First-principles data

When ThRe₂SiC (Cmcm, orthorhombic) is calculated with r2SCAN, the net magnetization is 0.00 μ_B/atom.
We ran r2SCAN+rVV10 on OsPTe (P2₁/c, monoclinic) and found that its volume per atom is 18.7 Å³/atom.
When YSe₂S (Cmcm, orthorhombic) is calculated with r2SCAN+rVV10, the enthalpy of formation is -1.48 eV per atom.
When ZnPd₃O₇ (zinc palladium oxide) (P1̄, triclinic) is calculated with r2SCAN, the ρ_calc is 6.44 g/cm³, the formation energy with respect to competing phases is 49 meV/atom and the atomisation energy per atom is 3.71 eV per atom.
We ran r2SCAN+U on Rb₂CoO₄ (rubidium cobalt oxide) (Pnma, orthorhombic) and found that its largest local moment is 0.54 Bohr magnetons, its net magnetization is 0.00 T and its energy advantage of parallel spin alignment over the best alternative arrangement is -2 meV per magnetic atom.
We ran Boltzmann equation in PET-OMat, on a structure that the potential relaxed and DFT didn't on LiAg₃Mn₂O₆ (lithium silver manganese oxide) (C2/m, monoclinic) (temperature: 300, grain: 50) and found that its proportion of lattice thermal conductivity due to interband phonon tunnelling at 300 K (Boltzmann transport, machine-learned interatomic potential) is 1.75 %, its MLIP-BTE ratio of four-phonon to total scattering for heat-conducting modes at T = 300 K is 12.7 %, its phonon mean free path at which the normalized cumulative κL reaches 0.5 (BTE with an MLFF, T = 300 K) is 49.1 nm, its 300 K lattice thermal conductivity (LTC) along a from the Peierls–Boltzmann equation using a machine-learned potential is 12.84 W/m-K, its κph,b (300 K, MLIP + BTE) is 13.64 W/m-K and its κph ∥ c (300 K, BTE, ML potential) is 20.84 W/m-K.
We ran r2SCAN on Sc₃BeB₃S(101̄3) (P3m1, trigonal) and found that its E_surf is 1.62 J/m2.
When Ti₂NbGaH (titanium niobium gallium hydride) (P4/mmm, tetragonal) is calculated with r2SCAN, the intrinsic resistivity at 300 K is 79.9 μΩ·cm.
We ran r2SCAN on KNa₃Li₂AlAs₃ (P1̄, triclinic) and found that its enthalpy of formation is -0.68 eV per atom.
We ran r2SCAN on CsGaP₂ (cesium gallium phosphide) (P2₁/c, monoclinic) and found that its enthalpy of formation is -0.56 eV per atom.
When MoOF₃ (Imm2, orthorhombic) is calculated with r2SCAN+U+rVV10, the net magnetization is 0.00 μ_B/atom.
When AgBi2Cu3O7 (P2/m) (gap: HSE06) is calculated with r2SCAN, with independent particles, the thickness for OD 3 at 193 nm is 70 nm, the index of refraction of the film at 193 nm is 2.08 and the film k at 193 nm is 1.50.
When the (2 1 3̄) surface of Sc₇Ti₄N₁₂ (scandium titanium nitride) (P1, triclinic) is calculated with r2SCAN, the E_surf is 1.30 J/m2.
We ran AMSET without the carriers' screening of phonons (r2SCAN's bands fitted to HSE06's, with spin-orbit coupling) on PbSnGe₂Te₄ (R3m, rhombohedral) (temperature: 600, bands: hse06, carriers: electrons, doping: 19) and found that its polar optical phonon (POP) fraction of intrinsic electron scattering at 600 K is 82 %, its polar optical phonon scattering rate of electrons in the pure crystal at 600 K is 45.6 per ps, its electrical conductivity at an electron concentration of 10¹⁹ cm⁻³ and 600 K (AMSET) is 245 S/cm and its thermoelectric power from AMSET for 10¹⁹ electrons/cm³ at 600 K is -285 μV K⁻¹.
When Ca₆CBi₂ (Fm3̄m, cubic) (temperature: 900, bands: hse06, carriers: holes, doping: 19) is calculated with phonons at Γ and the response to a field (r2SCAN), the ε_static as supplied to AMSET is 24.5 and the ħω_po is 21 meV.
When YAuTe₂ (yttrium gold telluride) (P3m1, trigonal) is calculated with HSE06, the calculated bandgap energy is 1.24 eV.